{"formula": "ordered Hf0.5Zr0.5O2", "sg": "Pc", "case": "substitutional gallium impurity at the hafnium site, polar orthorhombic phase, Hf and Zr in alternate (001) planes, charge -2, spin 1/2, about C1 symmetry, nucleus: Zr with 7 O at 2.01 to 2.29 Å, 3.46 Å from the atom with the most spin", "xc": "DD-PBE0 on HSE06 geometries", "remark": "this charge is never the stable one; the isotropic part is numerically unsure by about 3 MHz; the isotropic part lacks core polarization", "a_iso(⁹¹Zr) [MHz]": -3.89}
{"formula": "m-ZrO2", "case": "oxygen self-interstitial, charge -1, spin 1/2, about C1 symmetry, nucleus: Zr with 8 O at 2.08 to 2.33 Å, 2.11 Å from the atom with the most spin", "xc": "HSE06", "remark": "this charge is never the stable one; the isotropic part is numerically unsure by about 3 MHz; the isotropic part lacks core polarization", "a_iso(⁹¹Zr) [MHz]": 15.4}